Q: What does DFT (r2SCAN) give for tetragonal Fe₄Al₃Ge in P4/mmm?
A: The magnetic moment per atom is 0.00 μB/atom.

Task: estimate the r2SCAN+U+rVV10 result for triclinic KCu₂OsBr₈ in P-1.
Answer: magnetic moment per atom 0.00 μB/atom

Q: What does r2SCAN+U give for monoclinic CsFe₂P₅O₁₆ in Pc?
A: The magnetic moment per atom is 0.00 μB/atom.

Task: estimate the r2SCAN+U result for Ca3YV4O12 in Pm.
Answer: magnetic moment per atom 0.00 μB/atom

Task: estimate the r2SCAN+U+rVV10 result for triclinic KCoMnCl₆ in P1.
Answer: magnetic moment per atom 0.00 μB/atom

Q: What does DFT (r2SCAN) give for orthorhombic NiPt₃ in Pnma?
A: The magnetic moment per atom is 0.49 μB/atom.

Task: estimate the DFT (r2SCAN) result for tetragonal MoFe₄Ni₁₅ in P4/mmm.
Answer: magnetic moment per atom 1.09 μB/atom

Task: estimate the r2SCAN+U result for monoclinic CrTa₂O₅N in Cm.
Answer: magnetic moment per atom 0.00 μB/atom

Q: What does DFT (r2SCAN) give for tetragonal CeAu₂Al₂ in P4/nmm?
A: The magnetic moment per atom is 0.00 μB/atom.

Q: What does r2SCAN+U+rVV10 give for monoclinic TlVBr₄ in C2/m?
A: The magnetic moment per atom is 0.33 μB/atom.

Q: What does DFT (r2SCAN) give for tetragonal FeRh₃Zn₂ in P4/mmm?
A: The magnetic moment per atom is 0.00 μB/atom.

Task: estimate the DFT (r2SCAN) result for tetragonal Y₂ScAg₂ in P4/mbm.
Answer: magnetic moment per atom 0.36 μB/atom

Q: What does r2SCAN+rVV10 give for Tl6In3Br14 in P3?
A: The magnetic moment per atom is 0.00 μB/atom.

Q: What does DFT (r2SCAN) give for monoclinic Ni₆IrZn₃ in P2₁/m?
A: The magnetic moment per atom is 0.00 μB/atom.

Q: What does r2SCAN+U give for triclinic MgCr₃(SO₄)₃(SeO₄)₃ in P1?
A: The magnetic moment per atom is 0.24 μB/atom.

Q: What does r2SCAN+rVV10 give for trigonal TlSrPuCl₆ in P-31c?
A: The magnetic moment per atom is 0.56 μB/atom.

Task: estimate the DFT (r2SCAN) result for rhombohedral CeMn₄S₈ in R-3m.
Answer: magnetic moment per atom 0.14 μB/atom

Task: estimate the DFT (r2SCAN) result for rhombohedral Cs₂MgZn₃F₁₂ in R-3m.
Answer: magnetic moment per atom 0.11 μB/atom

Task: estimate the DFT (r2SCAN) result for Fe2NiRh in I4/mmm.
Answer: magnetic moment per atom 1.97 μB/atom

Task: estimate the r2SCAN+U result for monoclinic BaCr₂Nb₂O₁₁ in C2.
Answer: magnetic moment per atom 0.00 μB/atom

Task: estimate the r2SCAN+U+rVV10 result for monoclinic RbCuVCl₆ in C2.
Answer: magnetic moment per atom 0.11 μB/atom

Q: What does r2SCAN+U give for monoclinic Ba₃Fe₂Ta₆O₂₁ in C2/c?
A: The magnetic moment per atom is 0.00 μB/atom.

Q: What does DFT (r2SCAN) give for Mg6MnPt5 in Immm?
A: The magnetic moment per atom is 0.32 μB/atom.

Task: estimate the DFT (r2SCAN) result for orthorhombic Mn₃Pd₂Pt₃ in Cmmm.
Answer: magnetic moment per atom 0.53 μB/atom